Formula  Space group  Method  Volume [Å³ per atom]
tetragonal Al$_4$PAs$_2$Sb  P$\bar{4}$m2, tetragonal  GGA-PBEsol  23.7
hexagonal Mg$_2$HgO$_3$  P$\bar{6}$m2, hexagonal  SCAN+rVV10  13.4